Calculated properties

Task: estimate the r2SCAN meta-GGA result for a platinum dopant on a cobalt site (next to 4 Co, 4 Ru and 4 Ta) in tetragonal Ta2Ru3Co3 in P-4m2 (1 out of 12).
Answer: mean density of states in a window of roughly ±0.4 eV centred on E_F 0.975 states/eV per atom

Q: What does DFT (PBEsol) give for FeCo2Pt3 in Cm?
A: The mean density of states in a window of roughly ±0.4 eV centred on E_F is 1.080 states/eV per atom, the spin polarisation of the electronic states near the Fermi level is -48.17 % and the maximum local spin moment is 2.809 Bohr magnetons.

Q: What does optPBE-vdW give for Hf substituting for Ti in TiMnCoPt in F-43m (1 in 8)?
A: The mean density of states in a window of roughly ±0.4 eV centred on E_F is 0.911 states/eV per atom, the spin polarisation of the electronic states near the Fermi level is -15.50 %, the M_tot per cell is 41.81 Bohr magnetons and the maximum local spin moment is 3.526 Bohr magnetons.

Task: estimate the HSE06 hybrid DFT result for a hafnium dopant on a zirconium site in rhombohedral Zr3Mo3N4 in R32 (1 out of 12).
Answer: mean density of states in a window of roughly ±0.4 eV centred on E_F 0.371 states/eV per atom

Task: estimate the SOGGA result for TiSn2TaSe5S3 in Pm.
Answer: mean density of states in a window of roughly ±0.4 eV centred on E_F 0.277 states/eV per atom

Q: What does vdW-DF-C09 give for Y2RuCo in P4/mmm?
A: The mean density of states in a window of roughly ±0.4 eV centred on E_F is 0.927 states/eV per atom.

Q: What does r2SCAN+D3(BJ) give for a cadmium dopant on a gallium site in Mo2GaC MAX phase (1 out of 8)?
A: The mean density of states in a window of roughly ±0.4 eV centred on E_F is 0.531 states/eV per atom.

Task: estimate the rMS-RPBEl result for hexagonal Sc2HfB6 in P6/mmm.
Answer: mean density of states in a window of roughly ±0.4 eV centred on E_F 0.235 states/eV per atom

Q: What does HSEsol give for a gold dopant on an iron site in tetragonal WFeCo2 in P4/mmm (1 out of 8)?
A: The mean density of states in a window of roughly ±0.4 eV centred on E_F is 0.391 states/eV per atom.

Task: estimate the DFT (PBEsol) result for a cadmium dopant on a magnesium site (next to 9 Mg and 3 Zr) in rhombohedral Mg3Zr2 in R-3m (doped with 8.33% cadmium).
Answer: mean density of states in a window of roughly ±0.4 eV centred on E_F 0.802 states/eV per atom

Task: estimate the HSE06 hybrid DFT result for a neutral interstitial nitrogen atom in tetragonal MgTa2Pd9 in P4/mmm (24-atom simulation cell).
Answer: mean density of states in a window of roughly ±0.4 eV centred on E_F 0.215 states/eV per atom

Task: estimate the r2SCAN meta-GGA result for trigonal Ba3CaRu2O9 in P-3m1.
Answer: mean density of states in a window of roughly ±0.4 eV centred on E_F 0.605 states/eV per atom

Task: estimate the r2SCAN+SOC result for monoclinic Ca5In2 in C2/c.
Answer: mean density of states in a window of roughly ±0.4 eV centred on E_F 0.566 states/eV per atom

Task: estimate the DFT (PBEsol) result for monoclinic Ir4Rh2Co2Al7Ga in Cm (dopant pair: middle) (remark: doubtful).
Answer: mean density of states in a window of roughly ±0.4 eV centred on E_F 0.388 states/eV per atom

Task: estimate the HSE06 hybrid DFT result for a neutral Ba vacancy (18-fold site) in Ba3In3Ga2 in P63/mmc (32-atom cell).
Answer: mean density of states in a window of roughly ±0.4 eV centred on E_F 0.467 states/eV per atom

Task: estimate the HSE06 hybrid DFT result for a neutral silicon monovacancy in trigonal Hf6Si2P in P31m (54-atom simulation cell).
Answer: mean density of states in a window of roughly ±0.4 eV centred on E_F 0.307 states/eV per atom